Computed values

- GaCrTeO₆ (P4₂nm): r2SCAN+U sizes of spin moments (with spin-orbit coupling, Cr) 2.43 μB
- Cm₂SnI₂ (P3̄m1): r2SCAN+rVV10 sizes of spin moments (with spin-orbit coupling, Cm) 6.73 μB